{"formula": "Ti3Ta2S6", "sg": "R-3m", "xc": "r2SCAN+D3", "magnetic moment per atom [Bohr magnetons per atom]": 0.0}
{"formula": "URh₂Sn", "sg": "I4/mmm, tetragonal", "xc": "r²SCAN", "magnetic moment per atom [Bohr magnetons per atom]": 0.7}